Calculated properties

Ba3Zn2As4 (space group No. 12) / PBE / smallest interatomic separation 2.512 Å
ZrTiGe2Si2 (space group C2) / PBEsol / smallest interatomic separation 2.618 Å
SnGeSTe (space group Cm) / PBE / smallest interatomic separation 2.563 Å
GaAlS3 (space group C2/m), (001) surface, 20.3 Å film / r2SCAN (remark: doubtful) / smallest interatomic separation 2.217 Å
Al6P4SbAs (space group No. 8) / PBEsol / smallest interatomic separation 2.359 Å
Fe2SbAsS2 (space group No. 7) / PBE / smallest interatomic separation 2.187 Å
TiGeSi (space group No. 15) / PBEsol / smallest interatomic separation 2.554 Å
CoCu4 (space group No. 12) / PBEsol / smallest interatomic separation 2.472 Å
Co3NiSi2 (space group No. 11) / LDA / smallest interatomic separation 2.250 Å
ordered RuGe0.5Si0.5 (space group No. 4) / PBEsol / smallest interatomic separation 2.400 Å
BaMg2N2 (space group No. 10) / PBE / smallest interatomic separation 2.009 Å
HgZn3S4 (space group Cm) / PBEsol / smallest interatomic separation 2.302 Å
Al2GeSiO7 (space group No. 8) / PBEsol / smallest interatomic separation 1.594 Å
Fe3Ni2 (space group No. 12) / PBEsol / smallest interatomic separation 2.397 Å
YScIn2N4 (space group C2/m) / PBE / smallest interatomic separation 2.301 Å
Ba2SrSi6 (space group No. 12) / PBEsol / smallest interatomic separation 2.404 Å
Zr6CN5 (space group No. 12) / PBE / smallest interatomic separation 2.286 Å
ordered Hf0.5Ti0.5O2 (space group No. 12) / PBEsol / smallest interatomic separation 1.809 Å
ordered Cs0.5K0.5HF2 (space group No. 97), (100)-oriented surface, 5.9 Å thick / PBEsol (remark: doubtful: the cells may differ in a second way, such as a distortion that only some of them made, so their differences needn't come from the stated change) / smallest interatomic separation 1.094 Å
B2Te5 (space group I4/m), (100) surface, 3.8 Å film / r2SCAN / smallest interatomic separation 2.260 Å
Ni3Al4 (space group C2/m) / PBE / smallest interatomic separation 2.403 Å
wolframite-type magnesium tungsten oxide / PBE / smallest interatomic separation 1.804 Å
ordered PbSe0.6Te0.4 (space group No. 12) / PBEsol / smallest interatomic separation 3.038 Å
vanadium dioxide(B) / PBE / smallest interatomic separation 1.693 Å
ordered Ta0.5Nb0.5C (space group No. 12) / PBE / smallest interatomic separation 2.218 Å
TiMoGe2Si2 (space group No. 5) / PBEsol / smallest interatomic separation 2.528 Å
MnFe2Ni3 (space group No. 10) / PBEsol / smallest interatomic separation 2.428 Å
Cd2Sn3O8 (space group No. 12) / r2SCAN / smallest interatomic separation 2.040 Å
ordered Sc0.6In0.4N (space group No. 12) / PBE / smallest interatomic separation 2.233 Å
Ta2O5 (tantala) (space group No. 65), (110)-oriented surface, 11.1 Å thick / PBEsol (remark: doubtful) / smallest interatomic separation 1.823 Å
In4O3Te3 (space group No. 8) / PBEsol / smallest interatomic separation 2.087 Å
CoNiSi2 (space group P21) / PBE / smallest interatomic separation 2.320 Å